Simulation summary

AgAuCd2 (Fm-3m, cubic), crystal structure from r2SCAN; LAK + Boltzmann transport with a constant mean free path (remark: not checked against measurements; the lattice has imaginary phonons at 295 K in one or more functionals); transverse orbital magnetoresistance Δρ/ρ at Bλ = 100 T nm (averaged over three axes) 0.55 %; transverse orbital magnetoresistance Δρ/ρ at Bλ = 1000 T nm (averaged over three axes) 21 %; longitudinal Lorentz-force magnetoresistance Δρ/ρ0 (three-axis mean, B × mean free path = 100 T nm) 0.32 %; longitudinal Lorentz-force magnetoresistance Δρ/ρ0 (three-axis mean, B × mean free path = 1000 T nm) 12 %
thermal ALD of CoSi on Co/Si-terminated CoSi(100) from Co(Me-amd)2, then SiHCl3, then H2, doses: 10 Pa for 2 s then 100 Pa for 10 s then 100 Pa for 10 s, with 5 s purges, Me-amd: N,N'-dimethylacetamidinate; a mean-field microkinetic model on r2SCAN+rVV10//rev-vdW-DF2 (worse than guessing on published processes) (remark: this model missed its lab check; growth from the precursor alone may be false; the precursor already loosens a ligand as it lands; the model has no sink for the precursor's carbon, so any that stays limits growth; the precursor may be bound too weakly, as this method favours another spin; the slab's lower magnetic state isn't used; unlimited, CVD-like growth from an endless supply of gas, off the film's composition, with solid Si3N4 favoured); net Co atom uptake per ALD cycle at 200 °C 13 atoms/nm²; net Si atom uptake per ALD cycle at 200 °C 1.7 atoms/nm²
Mn at the coincidence interface of Cu(111) with C-terminated 3C-SiC(-1-1-1), one solute atom per 0.72 nm², matched at 13:9 surface cells, rotated by 13.9°, SiC strained by -1.4% and -1.4%; RPBE (remark: the same calculation in r2SCAN missed its lab check; an idealized interface, with no sites tried inside the SiC; includes a transfer of charge that parted faces wouldn't have); Rice-Wang change in cleavage work per impurity atom (negative when embrittling), impurity left on the SiC side of the cleaved interface -0.54 eV
(Sr, Ge)-codoped w-GaN with Sr on 16.7% and Ge on 16.7% of cation sites, zero pressure, one Ga32Sr8Ge8N48 SQS; r2SCAN+rVV10 (remark: this method missed its lab check); εxx^∞ (x ⊥ c) 5.93; ion-clamped dielectric constant parallel to c 6.01